Calculated properties

1. aqueous cleavage of the Si-Si bond of SiF2-Si on an edge of a ten-atom cage cut from silicon and capped with H, as on a (100) face (a cluster model of silicon) by acid hydrolysis with H3O⁺, microsolvated by 3 extra waters, 1 mol/L etchant, associative route, not the most favorable path found: PBE0-D3(BJ)/SMD//B3LYP-D4 (remark: this method missed its lab check; rough, as a constrained structure stands in for a saddle; probably too high, as the hydronium must stay beside the bond) ΔG‡(25 °C, largest rise from reactants or any earlier minimum) 138.7 kJ/mol
2. the aqueous cleavage of the Ti-N bond of Ti(OH)3-NHTi(OH)3 (a cluster model of the oxidised surface of a nitride of Ti) by two HF, 3 further explicit waters, etchant at 1 mol/L, its parts already together, a path on which the metal first binds the new group: ωB97M-V/SMD//B3LYP-D4 (remark: this method missed its lab check; the metal has fewer neighbors than in many solids, so may react far more easily than its film; the metal may hold too few waters; ωB97M-V's barriers on metals are below measured ones; forms with a further bridge, which can be much lower, were left out) ΔG‡(25 °C, largest rise from reactants or any earlier minimum) 33.5 kJ/mol, log10 k (Eyring, per bond, k in s⁻¹, 25 °C, 1 M preassociated etchant) 6.9